Formula	Case	Functional	²⁷Al quadrupolar coupling constant [MHz]	Spin density integrated over the atom's Voronoi cell [electrons]
aluminum nitride	V_N–Mg_Al, charge -1, spin 1/2, about Cs symmetry, nucleus: Al with 3 N at 1.90 to 1.94 Å, 3.12 Å from the atom with the most spin, mean of 2 alike	r2SCAN on HSE06 geometries	5.05	0.131